Calculated properties

zinc-blende GaAs (F-43m), Br on As's site, charge +2, no free-carrier scattering by PBEsol (partly with r²SCAN force constants) + T-matrix and Boltzmann transport (remark: the same calculation in r2SCAN missed its lab check on dopants that give free carriers; the defect's scattering is probably a little low) → concentration of defects at which the phonon thermal conductivity at room temperature falls by 10% 1.2e+19 cm⁻³, concentration of defects at which the phonon thermal conductivity at room temperature falls by 50% 1.8e+20 cm⁻³
beta-SiC, Ta_C defect, q = +3, off-site relaxation to a geometry resembling Ta_i + neighboring vacancy, w/o free-carrier scattering by r²SCAN + T-matrix and Boltzmann transport (remark: this method missed its lab check on dopants that give free carriers; the defect's scattering is probably a little low; may not be converged in the phonon mesh) → concentration of defects at which the phonon thermal conductivity at room temperature falls by 10% 8.9e+17 cm⁻³, concentration of defects at which the phonon thermal conductivity at room temperature falls by 50% 1.7e+19 cm⁻³
wurtzite ZnO (P63mc), As on O's site, charge -1, no free-carrier scattering, averaged over directions by PBEsol (partly with r²SCAN force constants) + T-matrix and Boltzmann transport (remark: the same calculation in r2SCAN missed its lab check on dopants that give free carriers; the defect's scattering is probably a little low) → concentration of defects at which the phonon thermal conductivity at room temperature falls by 10% 7.6e+18 cm⁻³, concentration of defects at which the phonon thermal conductivity at room temperature falls by 50% 1.5e+20 cm⁻³
cubic diamond (C), I_C defect, q = +1, without phonon-carrier scattering by PBEsol (partly with r²SCAN force constants) + T-matrix and Boltzmann transport (remark: the same calculation in r2SCAN missed its lab check on dopants that give free carriers; from a small supercell, whose images affect the defect strongly; the force constants are rough) → concentration of defects at which the phonon thermal conductivity at room temperature falls by 10% 8.5e+17 cm⁻³, concentration of defects at which the phonon thermal conductivity at room temperature falls by 50% 1.3e+19 cm⁻³